Simulation summary

Ni₂InSn in P4mm, No. 99, at 4 GPa
functional: GGA-PBEsol
density of states within about 0.2 eV of the Fermi energy: 0.382 states/eV per atom
mean Fermi velocity ⟨vF⟩: 5.997 10⁵ m/s

IrRh in P4/mmm, No. 123
functional: vdW-DF-cx
density of states within about 0.2 eV of the Fermi energy: 1.124 states/eV per atom
mean Fermi velocity ⟨vF⟩: 6.104 10⁵ m/s

WVO₄ in Cmmm, No. 65
functional: GGA-PBE
density of states within about 0.2 eV of the Fermi energy: 0.444 states/eV per atom
spin polarization near the Fermi level: 60.23 %
largest atomic spin magnetic moment: 1.678 Bohr magnetons

V₂O₅ in I4/mmm, No. 139
functional: RPBE
density of states within about 0.2 eV of the Fermi energy: 0.291 states/eV per atom

β-Sn in I4₁/amd, No. 141, +2% biaxial strain in the (001) plane, other dimensions held
functional: GGA-PBE
density of states within about 0.2 eV of the Fermi energy: 0.492 states/eV per atom
mean Fermi velocity ⟨vF⟩: 12.55 10⁵ m/s

MnRuPt₃Ni₃ in P4mm, No. 99, +2% biaxial strain in the (001) plane
functional: GGA-PBE
density of states within about 0.2 eV of the Fermi energy: 1.231 states/eV per atom
spin polarization near the Fermi level: -11.86 %
largest atomic spin magnetic moment: 3.629 Bohr magnetons
strain energy: 7.862 meV/atom
average of the two in-plane principal stresses (tension taken as positive): 4.482 GPa

MnCo in P6̄m2, No. 187
functional: GGA-PBEsol
remark: doubtful
density of states within about 0.2 eV of the Fermi energy: 1.297 states/eV per atom

VMnNi₆ in Pmm2, No. 25, +4.5% shear strain between [010] and [100]
functional: PW91
density of states within about 0.2 eV of the Fermi energy: 0.824 states/eV per atom
spin polarization near the Fermi level: 0.33 %
largest atomic spin magnetic moment: 2.917 Bohr magnetons

SrCd in R3̄m, No. 166
functional: DFT-LDA
density of states within about 0.2 eV of the Fermi energy: 0.777 states/eV per atom

α-ZrSi
functional: r²SCAN
density of states within about 0.2 eV of the Fermi energy: 0.240 states/eV per atom

antiperovskite Co₃SnC in Pm3̄m, No. 221
functional: GGA-PBEsol
density of states within about 0.2 eV of the Fermi energy: 0.827 states/eV per atom
spin polarization near the Fermi level: -4.37 %
largest atomic spin magnetic moment: 0.476 Bohr magnetons

α-W2C in P-3m1
functional: optB88-vdW
density of states within about 0.2 eV of the Fermi energy: 0.490 states/eV per atom
mean Fermi velocity ⟨vF⟩: 6.627 10⁵ m/s